MnAl (space group P4/mmm) (at 5 GPa) was studied in BEEF-vdW, where its net magnetization equals 0.93 μB/atom. MnSrCs2Br6 (space group #225) was studied in evGW0@r2SCAN, where its calculated band-gap energy equals 5.86 eV. K2Fr2OI2 (space group #139) was studied in DFT-PBEsol, where its arithmetic mean of the Voigt and Reuss shear moduli equals 4.17 GPa, its VRH Young's modulus equals 11.18 GPa, its C11 equals 26.06 GPa, its C12 equals 12.41 GPa and its C13 equals 3.50 GPa. Within PBEsol+SOC, ZnCo4Sc (space group #216) (uniaxially strained by +3% along [111]) is found to have a density of states N(E) averaged over approximately EF ± 0.2 eV of 1.267 states/eV per atom, a highest spin magnetic moment among all atomic sites of 1.327 μB and a largest absolute orbital contribution to an atom's magnetic moment of 0.116 μB. Within DFT (r2SCAN), cadmium metaborate (space group #66) (uniaxially strained by -0.8% along [100]) is found to have a maximum distance from B to its first-shell neighbors of 1.498 Å and a mean ε_trans of 0.139 %. SnNiCu (space group #129) was studied in SCAN (remark: doubtful: it includes the strain energy of another functional's geometry), where its heat of formation equals -0.06 eV atom⁻¹. Within AM05+U, TiSnO3 (space group #11) is found to have a harmonic mean of the directional hole effective masses of 1.401 m0. Within PET-MAD-S 1.6 (machine-learned potential), BaGeF4 (space group #38) (remark: without LO-TO splitting) is found to have a highest-frequency Γ mode without LO–TO splitting of 406 1/cm.